DFT results

compound	space group	theory	remark	enthalpy of mixing ΔH_mix from the Ibam end members FePd2Se2 and FePd2S2 [meV per atom]
FePd2SeS	Ima2	DFT-r2SCAN	doubtful: it includes the strain energy of another functional's geometry	14.51